Formula	Symmetry	Functional	Remark	Mean electron effective mass [electron masses]
AgAl2S3I	Cm	PBEsol	-	0.24
HfTeSe2S2	P-1	rVV10	doubtful	0.14
ordered Mg0.2Hg0.6Zn0.2S	R3m	HSE06	-	0.13
Li2MgCl4	Cmmm	SCAN+rVV10	-	0.40
CaPbCdO2Br2	Cm	vdW-DF-C09	-	0.65
KFeO6Cl	P312	TM	doubtful	6.39
Mg2WO5	Cmcm	r²SCAN	-	1.33
chalcopyrite ZnSiN2	-	MS0	-	0.32
SnHfS4	R3m	optB88-vdW	doubtful: the gap is so narrow that the bands may be inverted	0.91
BaPb2Te3	P-3m1	r²SCAN	-	0.21
CaSrSeTe	R3m	PBEsol	-	0.35
ordered In0.25Ga0.25Al0.5Sb	P-4m2	r2SCAN+D4	-	0.13